{"compound": "Ti2NbN3", "space_group": "I4/mmm", "system": "+2.4% biaxial strain in the (001) plane", "method": "optB88-vdW", "mean density of states in a window of roughly ±0.2 eV centred on EF [states/eV per atom]": 0.459}
{"compound": "CaH₁₂O₆I₂", "space_group": "P321", "system": "in the unit cell of CaH₁₂O₆Br₂", "method": "LAK", "remark": "doubtful", "directionally averaged hole effective mass (harmonic mean) [mₑ]": 0.805}
{"compound": "HfPbSiGeO₈", "space_group": "Imm2", "method": "WC", "me* [mₑ]": 0.22}
{"compound": "Hf4Al2CN", "space_group": "P-3m1", "method": "PET-OMat-S (machine-learned potential)", "remark": "without LO-TO splitting", "highest Γ-point phonon frequency [cm⁻¹]": 614}
{"compound": "GaBSb₂", "space_group": "P4̄m2", "method": "DFT-LDA", "atomic volume [Å3/atom]": 22.1}
{"compound": "Si₂CSn", "space_group": "R3m", "method": "r2SCAN meta-GGA", "mean density of states in a window of roughly ±0.2 eV centred on EF [states/eV per atom]": 0.276, "average vF [10⁵ m/s]": 9.851}
{"compound": "magnesium carbonate", "space_group": "R3̄c", "system": "in the unit cell of MgSiO₃", "measured": "unstrained MgCO3 (calcite type, R-3c): Poisson's ratio 0.251 (298 K, Hill average of single-crystal stiffnesses, ultrasonic pulse); unstrained MgCO3 (magnesite, R-3c): shear modulus 68 GPa, Young's modulus 169.7 GPa, longitudinal speed of sound 8.2 km/s, transverse speed of sound 4.75 km/s", "method": "GGA-PBEsol", "shear modulus (VRH average) [GPa]": 83.31, "isotropic Young's modulus in the Voigt–Reuss–Hill (VRH) scheme [GPa]": 213.4, "Voigt-Reuss-Hill Poisson ratio ν_VRH": 0.281, "longitudinal wave speed cL in a polycrystal [km s⁻¹]": 9.066, "transverse wave speed cT in a polycrystalline solid [km s⁻¹]": 5.005}
{"compound": "Hf3GeO8", "space_group": "Cmmm", "system": "at 6 GPa", "method": "PET-OMat-S (machine-learned potential)", "atomic volume [Å3/atom]": 10.3}
{"compound": "HfZr2GeS8", "space_group": "Pmm2", "method": "MACE-MPA-0 (machine-learned potential)", "remark": "doubtful: it relaxed to a cell whose proportions differ from the given one's by over 8%", "lowest optical phonon frequency at Γ (imaginary shown as negative) [cm⁻¹]": -63.54}
{"compound": "cubic rhenium trioxide", "space_group": "Pm3̄m", "method": "PET-OMAD-S (machine-learned potential)", "lowest optical phonon frequency at Γ (imaginary shown as negative) [cm⁻¹]": 359.0}
{"compound": "SrScSn₂Si₂", "space_group": "Amm2", "method": "DFT-LDA", "atomic volume [Å3/atom]": 22.3}
{"compound": "Sc₂GaAlO₆", "space_group": "P6̄m2", "system": "(0001)-plane biaxial strain: -1%", "method": "r2SCAN meta-GGA", "directionally averaged hole effective mass (harmonic mean) [mₑ]": 1.188}
{"compound": "In8Te3Se3S2", "space_group": "Pm", "method": "DFT-LDA", "remark": "doubtful: the gap is so narrow that the bands may be crossed or inverted", "theoretical band gap [eV]": 0.07}
{"compound": "Cs₂CaV₄O₁₂", "space_group": "P4/mmm", "method": "SevenNet-0 (machine-learned potential)", "atomic volume [Å3/atom]": 18.6}
{"compound": "Nb₃WIr₄Si₄", "space_group": "Pm", "method": "GGA-PBEsol", "atomic volume [Å3/atom]": 14.5}
{"compound": "MoReS₃Se", "space_group": "Pm", "system": "(001)-plane biaxial strain: +2%", "method": "PBE+D3(BJ)", "lattice parameter a [Å]": 5.596, "length of lattice vector b [Å]": 3.198, "c-axis lattice parameter [Å]": 12.15, "density ρ [g/cm3]": 6.982, "average nearest-neighbor distance [Å]": 2.411, "d_min(S–first shell) [Å]": 2.367}